Computed values

1. zinc nickel oxide (ZnNiO2) (No. 166), temperature: 300: Boltzmann equation in r²SCAN+U mean relative phonon linewidth at 300 K (BTE, r2SCAN+U) 3.53 %, κ_C/(κ_P + κ_C) at T = 300 K (r2SCAN+U phonon BTE) 2.79 %